First-principles data

PBEsol predicts that Rb3BaIn2Hf2SbO12 (P3m1) has a crystal density of 7.13 g/cm³ and an energy above the convex hull of competing phases of 49 meV/atom.

r2SCAN gives AgMg8Cd7Te16 (Pm) a crystal density of 4.73 g/cm³, an energy above the convex hull of competing phases of 29 meV/atom, a cohesive energy per atom of 2.64 eV atom⁻¹ and a DOS at the Fermi level of 0.26 per eV per atom.

When SO3 (phase not stated) is measured, the cohesive energy is 1480.8 kJ/mol (enthalpy of atomisation at 298 K). When SO3 (γ, Pna21) is measured, the density is 2.29 g/cm³. r2SCAN gives S₃O₉ (R3m) a crystal density of 2.13 g/cm³, an energy above the convex hull of competing phases of 12 meV/atom and a cohesive energy per atom of 3.97 eV atom⁻¹.

r2SCAN+rVV10 gives Na₂LiBa₄AgTe₄F₄ (P4̄m2) a crystal density of 5.43 g/cm³, an energy above the convex hull of competing phases of 118 meV/atom and a cohesive energy per atom of 4.22 eV atom⁻¹.

Measurements on FeAl6 (Cmcm) find a density of 3.45 g/cm³ (orthorhombic). r2SCAN predicts that FeAl₆ (Cmcm) has a crystal density of 3.53 g/cm³, an energy above the convex hull of competing phases of 5 meV/atom, a cohesive energy per atom of 3.88 eV atom⁻¹ and a DOS at the Fermi level of 0.32 per eV per atom.

r2SCAN predicts that ordered Co₃Ge₀.₄Si₀.₆ (I4/mmm) has a crystal density of 8.48 g/cm³, an energy above the convex hull of competing phases of 14 meV/atom, a cohesive energy per atom of 4.78 eV atom⁻¹ and a DOS at the Fermi level of 0.61 per eV per atom.

r2SCAN+rVV10 gives ordered Cd₀.₈Zn₀.₂O (Cmc2₁) a crystal density of 7.78 g/cm³, an energy above the convex hull of competing phases of 44 meV/atom and a cohesive energy per atom of 3.46 eV atom⁻¹.

r2SCAN predicts that Zr3Nb3CN5 (P4mm) has a crystal density of 7.63 g/cm³, an energy above the convex hull of competing phases of 100 meV/atom, a cohesive energy per atom of 7.09 eV atom⁻¹ and a DOS at the Fermi level of 0.41 per eV per atom.

r2SCAN predicts that Y₁₄Ag₂IrO₁₄I₁₉ (P1̄) has a crystal density of 5.34 g/cm³ and a cohesive energy per atom of 5.20 eV atom⁻¹.

r2SCAN gives Ti₂AlB₆ (C2/m) a crystal density of 4.08 g/cm³, an energy above the convex hull of competing phases of 32 meV/atom, a cohesive energy per atom of 6.29 eV atom⁻¹ and a DOS at the Fermi level of 0.25 per eV per atom.

r2SCAN gives Ti3Al2Si4 (Amm2) a crystal density of 3.90 g/cm³, an energy above the convex hull of competing phases of 29 meV/atom, a cohesive energy per atom of 4.96 eV atom⁻¹ and a DOS at the Fermi level of 0.41 per eV per atom.

r2SCAN gives Mg₇HfSn₇GeF₄₈ (P1) a crystal density of 4.08 g/cm³, an energy above the convex hull of competing phases of 23 meV/atom and a cohesive energy per atom of 4.54 eV atom⁻¹.

r2SCAN+rVV10 predicts that In₆Al₆SbAs₁₁ (P222₁) has a crystal density of 4.84 g/cm³, an energy above the convex hull of competing phases of 17 meV/atom and a cohesive energy per atom of 3.57 eV atom⁻¹.

r2SCANh gives NaBa₃₁Ti₇PN₃₂ (P1) a crystal density of 5.60 g/cm³.

r2SCAN+U gives Hf₃WMo(PO₄)₆ (R3) a crystal density of 4.73 g/cm³ and an energy above the convex hull of competing phases of 34 meV/atom.

r2SCANh predicts that AgMg₃₁Ti₇NbN₃₂ (P1) has a crystal density of 3.36 g/cm³.